A Ga atom (bonded to 4 O; 2.72 Å from the defect) at an O vacancy (charge +2; the missing O was bonded to 1 In and 2 Ga; nearest metals Ga at 2.2 Å, In at 2.5 Å, Ga at 2.7 Å, Ga at 3.2 Å and In at 3.7 Å) in amorphous InGaZnO4 (cooled at 3 K/ps) was studied in LAK on r2SCAN geometries (remark: such values missed their lab check; a learned potential made the glass; includes a lasting rearrangement of the glass), where its C_Q (e²qQ/h) of ⁷¹Ga equals 15.7 MHz.